Ag$_{4}$Al$_{7}$ intermetallic (C2/m, #12), (001) slab, 6.6 Å thick film by HSE06 (remark: doubtful: it includes the strain energy of another functional's geometry) → surface energy 0.98 J/m^2
strontium hafnium zirconium oxide (Sr$_{4}$Hf$_{3}$ZrO$_{12}$) (P$\bar{1}$, #2), arsenic dopant on an oxygen site (As$_\text{O}$) (site 6 of 6), 1 out of 24 by HSE06 → theoretical widest band gap in the vicinity of the Fermi level 2.124 eV, theoretical E$_{gap}$ (HOMO-LUMO) 1.454 eV, net spin magnetic moment per cell 1 μB, largest on-site spin moment 0.446 μB
zirconium selenide (ZrSe$_{2}$) (P6$_{3}$mc, #186) by r²SCAN+D3(BJ) → hole effective mass (harmonic mean over directions) 0.354 m_0
Cd$_{2}$Pb$_{4}$Se$_{5}$Te (P$\bar{3}$m1, #164) by HSE06 → theoretical widest band gap in the vicinity of the Fermi level 0.786 eV, theoretical E$_{gap}$ (HOMO-LUMO) 0.786 eV
hafnium titanium telluride (HfTiTe$_{4}$) (Imma, #74) by r2SCAN → E$_{f}$ -0.88 eV per atom
BaPb$_{3}$ intermetallic (R$\bar{3}$m, #166), (0001) slab, 5.7 Å thick film by r2SCAN (remark: doubtful) → density of states within about 0.2 eV of the Fermi energy 0.492 states/eV per atom
Ta$_{2}$Nb intermetallic (P$\bar{3}$m1, #164), (10$\bar{1}$0) slab, 16.1 Å thick film by SCAN → surface energy 2.83 J/m^2
cesium uranium oxide (Cs$_{2}$U$_{2}$O$_{7}$) (C2/m, #12), neutral oxygen vacancy (V$_\text{O}$) (4-fold site), 33-atom simulation cell by RS-DDH → largest on-site spin moment 0.812 μB
NbS$_{6}$Se$_{2}$W$_{3}$ (P$\bar{6}$m2, #187), neutral sulfur vacancy (V$_\text{S}$) (site 1 of 3), relative to the pure elements, supercell of 36 atoms by rev-vdW-DF2 (remark: doubtful: it includes the strain energy of another functional's geometry) → defect formation energy 3.74 eV
O$_{8}$SiSrV$_{2}$ (P$\bar{3}$, #147) by PBEsol (remark: doubtful) → hole effective mass (harmonic mean over directions) 1.794 m_0
CaGe2O5 (Pbam), Ga substituting for Ge (5-fold site), 1 in 8 by PBE0 → theoretical E$_{gap}$ (HOMO-LUMO) 2.758 eV, net spin magnetic moment per cell 1 μB, largest on-site spin moment 0.460 μB
Br$_{4}$ClCs$_{2}$HfI (I4mm, #107) by PBEsol → shear sound speed (polycrystalline) 1.114 km/s, Θ$_{D}$ (elastic) 111.7 K
MoS$_{3}$TeW (R3m, #160), neutral native molybdenum interstitial (Mo$_\text{i}$), relative to the pure elements, supercell of 24 atoms by rVV10 → defect formation energy 3.55 eV
CaAu$_{2}$Al intermetallic (P6$_{3}$/mmc, #194), hafnium dopant on a calcium site (Hf$_\text{Ca}$), 1 out of 8 by optB86b-vdW (remark: doubtful: it includes the strain energy of another functional's geometry) → energy of substitution 0.79 eV
palladium nickel selenide (PdNi$_{5}$Se$_{8}$) (I$\bar{4}$m2, #119), neutral selenium-on-nickel antisite (Se$_\text{Ni}$) (6-fold site), 28-atom simulation cell by HISS → density of states within about 0.4 eV of the Fermi energy 0.379 states/eV per atom
gold tin arsenide (AuSnAs) (C2, #5), (100) slab, 16.7 Å thick film by PBEsol+D3(BJ)+SOC (remark: doubtful: it includes the strain energy of another functional's geometry) → surface energy 0.72 J/m^2
calcium zinc silicide (Ca$_{2}$Zn$_{6}$Si$_{3}$) (P31m, #157), neutral zinc-on-calcium antisite (Zn$_\text{Ca}$), relative to the pure elements, supercell of 33 atoms by PBEsol (remark: doubtful: the cell's symmetry or starting geometry may have kept it from a lower structure) → defect formation energy 3.31 eV
Ba$_{2}$Sr$_{3}$Ca intermetallic (Amm2, #38) by BEEF-vdW → volume 55.9 Å^3/atom
TaNbNi$_{2}$Al$_{4}$ intermetallic (Cm, #8), tin dopant on a tantalum site (Sn$_\text{Ta}$), 1 out of 4 by PBEsol → energy of substitution 0.75 eV
Cd$_{6}$S$_{5}$Se (P2/m, #10), neutral native cadmium interstitial (Cd$_\text{i}$), relative to the pure elements, supercell of 48 atoms by HSE06 (remark: doubtful: it includes the strain energy of another functional's geometry) → defect formation energy 2.11 eV
manganese silicide (MnSi$_{2}$) (I4/mmm, #139), (001) slab, 7.3 Å thick film by LDA (remark: doubtful: it includes the strain energy of another functional's geometry) → surface energy 2.34 J/m^2
HfTaSSe3 (Pm), sheet, 1 layer by HSE06+D3(BJ) → theoretical electronic band gap 0.00 eV
Sr2AuSb (Fm-3m), neutral Sr vacancy, 32-atom cell, from the pure elements by r2SCAN (remark: doubtful) → defect formation energy 3.28 eV
Hf$_{2}$RhAl$_{3}$ intermetallic (R$\bar{3}$m, #166), neutral rhodium-on-hafnium antisite (Rh$_\text{Hf}$), 24-atom simulation cell by r2SCAN → mean outward displacement of first-shell atoms from the defect site -0.025 Å, maximum host-atom displacement 0.119 Å